Computed values

## KTl3Co2Cl8 (P-3m1, No. 164)
r2SCAN+U+rVV10 shifted to the HSE06 gap results
onset of direct absorption at 1 per μm: 4.55 eV
calculated onset above band gap: 0.07 eV
onset of direct absorption at 10 per μm: 4.89 eV
direct absorption at 589 nm: 0.00 per μm
efficiency of an ideal solar cell 0.5 μm thick by direct absorption: 0.0 %

## K6U5O15(AsO4)2 (P2_1/c, No. 14)
r2SCAN shifted to the HSE06 gap results
onset of direct absorption at 1 per μm: 3.88 eV
calculated onset above band gap: 0.07 eV
onset of direct absorption at 10 per μm: 4.62 eV
direct absorption at 589 nm: 0.00 per μm
efficiency of an ideal solar cell 0.5 μm thick by direct absorption: 0.1 %

## RbIrCdH6 (P312, No. 149)
r2SCAN shifted to the HSE06 gap + SOC results
onset of direct absorption at 1 per μm: 3.99 eV
calculated onset above band gap: 0.34 eV
onset of direct absorption at 10 per μm: 4.94 eV
direct absorption at 589 nm: 0.00 per μm
efficiency of an ideal solar cell 0.5 μm thick by direct absorption: 0.0 %

## K3NdAs2S8 (C2/c, No. 15)
r2SCAN+rVV10 shifted to the HSE06 gap results
remark: 4f levels left out
onset of direct absorption at 1 per μm: 3.20 eV
calculated onset above band gap: 0.45 eV
onset of direct absorption at 10 per μm: 3.58 eV
direct absorption at 589 nm: 0.00 per μm
efficiency of an ideal solar cell 0.5 μm thick by direct absorption: 2.7 %

## La2CoHfO6 (P2_1/c, No. 14)
r2SCAN+U shifted to the HSE06 gap results
onset of direct absorption at 1 per μm: 4.73 eV
calculated onset above band gap: 0.24 eV
onset of direct absorption at 10 per μm: 5.62 eV
direct absorption at 589 nm: 0.00 per μm
efficiency of an ideal solar cell 0.5 μm thick by direct absorption: 0.0 %

## Li2V2O3(PO4)2 (P2_12_12, No. 18)
r2SCAN shifted to the HSE06 gap results
onset of direct absorption at 1 per μm: 3.35 eV
calculated onset above band gap: 0.03 eV
onset of direct absorption at 10 per μm: 3.48 eV
direct absorption at 589 nm: 0.00 per μm
efficiency of an ideal solar cell 0.5 μm thick by direct absorption: 2.0 %

## Cs5NaCl6 (C2/m, No. 12)
r2SCAN+rVV10 shifted to the HSE06 gap results
onset of direct absorption at 1 per μm: 6.14 eV
calculated onset above band gap: 0.07 eV
onset of direct absorption at 10 per μm: 6.60 eV
direct absorption at 589 nm: 0.00 per μm
efficiency of an ideal solar cell 0.5 μm thick by direct absorption: 0.0 %

## Sr4Ti3O10 (I4/mmm)
r2SCAN shifted to the HSE06 gap results
onset of direct absorption at 1 per μm: 3.92 eV
calculated onset above band gap: 0.56 eV
onset of direct absorption at 10 per μm: 4.26 eV
direct absorption at 589 nm: 0.00 per μm
efficiency of an ideal solar cell 0.5 μm thick by direct absorption: 0.2 %

## C14H18Ag2Br4N2 (P2_1/c, No. 14)
r2SCAN+rVV10 shifted to the HSE06 gap results
onset of direct absorption at 1 per μm: 3.12 eV
calculated onset above band gap: 0.09 eV
onset of direct absorption at 10 per μm: 4.94 eV
direct absorption at 589 nm: 0.00 per μm
efficiency of an ideal solar cell 0.5 μm thick by direct absorption: 2.6 %

## Cr2GeO4F2 (Pnma, No. 62)
r2SCAN+U shifted to the HSE06 gap results
onset of direct absorption at 1 per μm: 5.15 eV
calculated onset above band gap: 0.09 eV
onset of direct absorption at 10 per μm: 5.55 eV
direct absorption at 589 nm: 0.00 per μm
efficiency of an ideal solar cell 0.5 μm thick by direct absorption: 0.0 %

## BaBe2Si2O7 (Pmn2_1, No. 31)
r2SCAN shifted to the HSE06 gap results
onset of direct absorption at 1 per μm: 8.25 eV
calculated onset above band gap: 0.61 eV
onset of direct absorption at 10 per μm: 8.65 eV
direct absorption at 589 nm: 0.00 per μm
efficiency of an ideal solar cell 0.5 μm thick by direct absorption: 0.0 %

## C4H26B14N4O26 (P-1, No. 2)
r2SCAN+rVV10 shifted to the HSE06 gap results
onset of direct absorption at 1 per μm: 8.18 eV
calculated onset above band gap: 0.56 eV
onset of direct absorption at 10 per μm: 8.75 eV
direct absorption at 589 nm: 0.00 per μm
efficiency of an ideal solar cell 0.5 μm thick by direct absorption: 0.0 %

## C4H14Cl2NO8Sm (P2_1, No. 4)
r2SCAN+rVV10 shifted to the HSE06 gap results
remark: 4f levels left out
onset of direct absorption at 1 per μm: 6.56 eV
calculated onset above band gap: 0.07 eV
onset of direct absorption at 10 per μm: 7.03 eV
direct absorption at 589 nm: 0.00 per μm
efficiency of an ideal solar cell 0.5 μm thick by direct absorption: 0.0 %

## Rb6NpO6 (R-3, No. 148)
r2SCAN shifted to the HSE06 gap results
onset of direct absorption at 1 per μm: 4.83 eV
calculated onset above band gap: 1.35 eV
onset of direct absorption at 10 per μm: 5.17 eV
direct absorption at 589 nm: 0.00 per μm
efficiency of an ideal solar cell 0.5 μm thick by direct absorption: 0.0 %

## Ba3Sb2O8 (R-3m, No. 166)
r2SCAN shifted to the HSE06 gap results
onset of direct absorption at 1 per μm: 4.71 eV
calculated onset above band gap: 0.04 eV
onset of direct absorption at 10 per μm: 5.24 eV
direct absorption at 589 nm: 0.00 per μm
efficiency of an ideal solar cell 0.5 μm thick by direct absorption: 0.0 %

## Cs4La3YS8 (R-3m, No. 166)
r2SCAN+rVV10 shifted to the HSE06 gap results
onset of direct absorption at 1 per μm: 3.42 eV
calculated onset above band gap: 0.19 eV
onset of direct absorption at 10 per μm: 3.70 eV
direct absorption at 589 nm: 0.00 per μm
efficiency of an ideal solar cell 0.5 μm thick by direct absorption: 1.6 %